the study of adsorption in HSE06+D4 (starting from r2SCAN's structures) run on perovskite lanthanum lutetium oxide, (100) slab finished: adsorption energy of OH by HSE06+D4 = 0.79 eV
the study of adsorption in HSE06+D4 (starting from r2SCAN's structures) run on GaV3O9 (space group C2/c), (100) surface finished: adsorption energy of OH by HSE06+D4 = 1.29 eV